First-principles data

| Formula | System | Theory | Remark | log10 of the reactive sticking coefficient at 300 °C, neglecting site blocking by the layer |
|---|---|---|---|---|
| the reaction CH3CH2OH* → CH3CHOH* + H* on Mo(110) precovered with 1.8 CH2CHCHCH2 per nm² | 1.12 nm² cell | harmonic transition-state theory on r2SCAN+rVV10//rev-vdW-DF2 | the same calculation in rev-vdW-DF2 missed its lab check on clean surfaces' barriers; any barrier to entering the layer is left out | -0.9 |